VGeO4 (110) (No. 109), film 4.4 angstroms in thickness | mBEEF | max. atomic spin moment ms: 1.056 μB
Zr3FeN (Cmcm) | r2SCAN+rVV10 | density of states N(E) averaged over approximately EF ± 0.2 eV: 0.600 states/eV per atom
AgCd2GaS2Se2 (Pm) | HSE06 | calculated widest gap in the density of states around EF: 0.229 eV | calculated energy separation between the highest filled and lowest empty states: 0.229 eV
LuZn12 (C2/m) | r2SCAN | cell length a: 10.06 angstrom | length of lattice vector b: 8.714 angstrom | c lattice constant: 5.106 angstrom
SrMgZn2Ge2 (11-20) (No. 164), film 4.3 angstroms in thickness | HSE06 (remark: doubtful: it includes the strain energy of another functional's geometry) | surface energy per unit area: 0.71 J m⁻²
MgAg2Cu (100) (No. 119), film 3.9 angstroms in thickness | r2SCAN | mean nearest-neighbor separation: 2.648 angstrom | film thickness measured between the outermost atomic centers: 2.457 angstrom | shortest interatomic distance: 2.593 angstrom
CaZnO2 (No. 152), Ga at the Zn position (GaZn), 1 out of 9 | r2SCAN | substitution energy E_sub: 0.42 eV
ZrRhAl2 (No. 123), In at the Al position (InAl), 1 out of 16 | PBEsol | density of states N(E) averaged over approximately EF ± 0.4 eV: 0.568 states/eV per atom